compound, symmetry, functional, remark, result
VNbO4, P-4m2, PBEsol+DMFT, -, largest lasting moment of a d shell in the paramagnet 1.962 μB; largest instantaneous moment of a d shell 2.166 μB
YCo2Mg3, P6/mmm, hybrid DFT (HSE06), without LO-TO splitting, highest zone-center phonon frequency 408 cm-1
Sc3GaN2, P63/mmc, PET-OMat-S (machine-learned potential), -, elastic constant C44 73.50 GPa; Poisson's ratio (Hill average) 0.217; longitudinal speed of sound in a polycrystal 7.228 km/s; transverse speed of sound in a polycrystal 4.344 km/s; elastic Debye temperature 586.6 K
TaPt7, I4/mmm, DFT (PBEsol), -, formation energy -0.41 eV/atom